Relaxed structures from a DFT study of the gas-phase abstraction Sb(N(CH3)2)3 + H → Sb(CH3NCH2)(N(CH3)2)2 + H2

They can include metastable forms and fragments. Learned potentials proposed many of the starting structures.

The reactants' complex (6 C, 19 H, 3 N and 1 Sb atoms, doublet), relaxed in ωB97X-D3(BJ):
29
pbc="F F F"
Sb -0.21 0.884 0.73
C 0.11 -2.155 0.6
H 1.115 -2.568 0.379
H -0.393 -1.945 -0.352
H -0.463 -2.945 1.125
N 0.199 -0.954 1.403
C 0.893 -1.154 2.656
H 0.943 -0.218 3.231
H 1.933 -1.508 2.502
H 0.375 -1.908 3.28
C 1.422 0.195 -1.666
H 0.538 -0.417 -1.893
H 2.2 -0.467 -1.233
H 1.815 0.592 -2.62
N 1.06 1.289 -0.782
C 2.189 2.146 -0.469
H 3.019 1.609 0.035
H 2.592 2.591 -1.398
H 1.88 2.975 0.185
C -2.032 1.033 -1.679
H -2.503 0.476 -2.51
H -2.765 1.787 -1.33
H -1.149 1.557 -2.073
N -1.632 0.098 -0.639
C -2.781 -0.507 0.014
H -2.457 -1.116 0.871
H -3.521 0.236 0.374
H -3.303 -1.173 -0.698
H 0.928 1.569 1.957
